compound	symmetry	functional	result
monoclinic LuWO₄	P2/c	r²SCAN+U	conduction-band effective mass 7° off the bc-plane normal 2.3 m0; electron effective mass at 7° from the c axis 4.5 m0; me* along b 7.4 m0
rhombohedral RaSn(BO₃)₂	R-3	DFT (r2SCAN)	electron effective mass in the ab plane 0.48 m0; electron effective mass me* along the c direction 1.1 m0
orthorhombic YbCO₃	Pmmn	DFT (r2SCAN)	electron effective mass along a 2.6 m0; electron effective mass me* along the c direction 3.0 m0; me* along b 3.2 m0
monoclinic FeTh₂Se₅	C2/c	DFT (r2SCAN)	me* along b 5.0 m0; conduction-band effective mass 3° off the bc-plane normal 5.2 m0; electron effective mass at 3° from the c axis 8.1 m0
LiAgThSe3	Cmcm	r²SCAN+rVV10	electron effective mass along a 0.76 m0; me* along b 1.0 m0; electron effective mass me* along the c direction 3.2 m0
monoclinic SrHClF₂	P2₁/m	DFT (r2SCAN)	conduction-band effective mass 6° off the bc-plane normal 0.51 m0; electron effective mass perpendicular to that direction 0.48 m0
triclinic C₃H₁₂CuN₂O₉S	P-1	r²SCAN+rVV10	effective mass mn* for electrons 5° away from [1−10] 41 m0
monoclinic potassium trifluoromethoxide	P2₁/c	DFT (r2SCAN)	electron effective mass at 6° from the normal to the ab plane 0.58 m0; me* along b 0.60 m0; effective mass of electrons at an angle of 6° to the crystallographic a axis 0.64 m0
Na4CrTi3S8	R3m	DFT (r2SCAN)	electron effective mass in the ab plane 0.68 m0; electron effective mass me* along the c direction 2.3 m0
Nd5Tc2O12	C2/m	DFT (r2SCAN)	effective mass of electrons at an angle of 5° to the crystallographic a axis 14 m0; me* along b 15 m0; electron effective mass at 5° from the normal to the ab plane 44 m0
hexagonal Rb₄Au₆S₅	P-62c	r²SCAN+rVV10	electron effective mass in the ab plane 0.46 m0; electron effective mass me* along the c direction 0.21 m0
Tl2PbCeS4	P2/m	r²SCAN+rVV10	me* along b 5.8 m0; electron effective mass along [101] 17 m0